Calculated properties

We ran r²SCAN on Na<sub>2</sub>BaMgV<sub>2</sub>O<sub>8</sub> (space group P-3m1, trigonal) and found that its electronic permittivity by r2SCAN is 3.25.
When double perovskite barium magnesium tungstate is calculated with r²SCAN, the electronic permittivity by r2SCAN is 4.22.
We ran r²SCAN on bismuth sulfochloride (space group Pnma, orthorhombic) and found that its electronic permittivity by r2SCAN is 7.10.
We ran r²SCAN on rubidium aluminum molybdate (space group P-3m1, trigonal) and found that its electronic permittivity by r2SCAN is 2.87.
When CsAuH<sub>2</sub> (space group P4/mmm, tetragonal) is calculated with r²SCAN, the electronic permittivity by r2SCAN is 3.56.
Experiment gives CdI2 (phase not stated) an electronic permittivity of 4.3 (along c, infrared reflectivity). We ran r²SCAN on 2H-cadmium iodide and found that its electronic permittivity by r2SCAN is 4.73.
When KScO2 (space group R-3m) is calculated with r²SCAN, the electronic permittivity by r2SCAN is 3.60.
We ran r²SCAN on LiSr<sub>4</sub>B<sub>3</sub>N<sub>6</sub> (space group Im-3m, cubic) and found that its electronic permittivity by r2SCAN is 3.89.
We ran r²SCAN on PoOCl2 (space group P2_1/m, monoclinic) and found that its electronic permittivity by r2SCAN is 4.21.
We ran r²SCAN on SiNF (space group Pca2<sub>1</sub>, orthorhombic) and found that its electronic permittivity by r2SCAN is 2.73.
We ran r²SCAN on K<sub>2</sub>SrBr<sub>4</sub> (space group I-42d, tetragonal) and found that its electronic permittivity by r2SCAN is 2.92.
We ran r²SCAN on HgAlF<sub>5</sub> (space group C2/c, monoclinic) and found that its electronic permittivity by r2SCAN is 2.37.
We ran r²SCAN on Cs<sub>2</sub>SnO<sub>2</sub> (space group P2<sub>1</sub>/m, monoclinic) and found that its electronic permittivity by r2SCAN is 3.86.
When aluminum oxybromide (space group Pmmn, orthorhombic) is calculated with r²SCAN, the electronic permittivity by r2SCAN is 3.32.
We ran r²SCAN on CsLiCdS2 (space group I-4m2) and found that its electronic permittivity by r2SCAN is 4.25.
When KTeF5 (space group Pbcm) is calculated with r²SCAN, the electronic permittivity by r2SCAN is 2.11.
When gallium antimonate (space group P-42<sub>1</sub>m, tetragonal) is calculated with r²SCAN, the electronic permittivity by r2SCAN is 4.27.
When titanyl bromide (space group C2/m, monoclinic) is calculated with r²SCAN, the electronic permittivity by r2SCAN is 5.32.
We ran r²SCAN on cesium ditungstate (space group C2/c, monoclinic) and found that its electronic permittivity by r2SCAN is 2.60.
When scandium oxysulfide (space group P6<sub>3</sub>/mmc, hexagonal) is calculated with r²SCAN, the electronic permittivity by r2SCAN is 5.81.
We ran r²SCAN on Y3O4Br (space group Cmcm) and found that its electronic permittivity by r2SCAN is 3.78.
When LiMg<sub>2</sub>AlO<sub>4</sub> (space group Cmmm, orthorhombic) is calculated with r²SCAN, the electronic permittivity by r2SCAN is 2.95.
When PbAs2O6 (space group P63/mcm) is calculated with r²SCAN, the electronic permittivity by r2SCAN is 4.10.
When SrPbTi<sub>2</sub>O<sub>6</sub> (space group R3, rhombohedral) is calculated with r²SCAN, the electronic permittivity by r2SCAN is 6.07.